Calculated properties

Cu2Au6Ge (space group C2/m, no. 12) by DFT (r2SCAN) -> orbital-resolved DOS at EF for Cu 3d (eV⁻¹ per Cu atom) 0.11, orbital-resolved DOS at EF for Au 5d (eV⁻¹ per Au atom) 0.099, orbital-resolved DOS at EF for Ge 4s (eV⁻¹ per Ge atom) 0.092, orbital-resolved DOS at EF for Ge 4p (eV⁻¹ per Ge atom) 0.52
LaY2Se4 (space group Cmcm, no. 63) by r2SCAN+rVV10 -> orbital-resolved DOS at EF for La 5d (eV⁻¹ per La atom) 0.45, orbital-resolved DOS at EF for La 4f (eV⁻¹ per La atom) 0.24, orbital-resolved DOS at EF for Y 4d (eV⁻¹ per Y atom) 0.52, orbital-resolved DOS at EF for Se 4p (eV⁻¹ per Se atom) 0.039
YPt2Ge (space group Cmcm, no. 63) by DFT (r2SCAN) -> orbital-resolved DOS at EF for Y 4d (eV⁻¹ per Y atom) 0.34, orbital-resolved DOS at EF for Pt 5d (eV⁻¹ per Pt atom) 0.19, orbital-resolved DOS at EF for Ge 4s (eV⁻¹ per Ge atom) 0.020, orbital-resolved DOS at EF for Ge 4p (eV⁻¹ per Ge atom) 0.37
YZr2Al2 (space group P4/mbm) by DFT (r2SCAN) -> orbital-resolved DOS at EF for Y 4d (eV⁻¹ per Y atom) 0.93, orbital-resolved DOS at EF for Zr 4d (eV⁻¹ per Zr atom) 1.19, orbital-resolved DOS at EF for Al 3p (eV⁻¹ per Al atom) 0.21
La2Pt4Ga3Ge (space group P-4m2) by DFT (r2SCAN) -> orbital-resolved DOS at EF for La 5d (eV⁻¹ per La atom) 0.65, orbital-resolved DOS at EF for La 4f (eV⁻¹ per La atom) 0.074, orbital-resolved DOS at EF for Pt 5d (eV⁻¹ per Pt atom) 0.30, orbital-resolved DOS at EF for Ga 4s (eV⁻¹ per Ga atom) 0.056, orbital-resolved DOS at EF for Ga 4p (eV⁻¹ per Ga atom) 0.48, orbital-resolved DOS at EF for Ge 4s (eV⁻¹ per Ge atom) 0.017
LaPdCuAs2 (space group I-4m2) by DFT (r2SCAN) -> orbital-resolved DOS at EF for La 5d (eV⁻¹ per La atom) 0.57, orbital-resolved DOS at EF for La 4f (eV⁻¹ per La atom) 0.14, orbital-resolved DOS at EF for Pd 4d (eV⁻¹ per Pd atom) 0.34, orbital-resolved DOS at EF for Cu 3d (eV⁻¹ per Cu atom) 0.12, orbital-resolved DOS at EF for As 4s (eV⁻¹ per As atom) 0.056, orbital-resolved DOS at EF for As 4p (eV⁻¹ per As atom) 0.47
MnPd7P2 (space group I4/mmm, no. 139) by DFT (r2SCAN) -> orbital-resolved DOS at EF for Mn 3d (eV⁻¹ per Mn atom) 0.15, orbital-resolved DOS at EF for Pd 4d (eV⁻¹ per Pd atom) 0.29, orbital-resolved DOS at EF for P 3p (eV⁻¹ per P atom) 0.52
La6Zn5Ga (space group Cmmm, no. 65) by DFT (r2SCAN) -> orbital-resolved DOS at EF for La 5d (eV⁻¹ per La atom) 1.47, orbital-resolved DOS at EF for La 4f (eV⁻¹ per La atom) 0.15, orbital-resolved DOS at EF for Zn 3d (eV⁻¹ per Zn atom) 0.019, orbital-resolved DOS at EF for Ga 4s (eV⁻¹ per Ga atom) 0.038, orbital-resolved DOS at EF for Ga 4p (eV⁻¹ per Ga atom) 0.77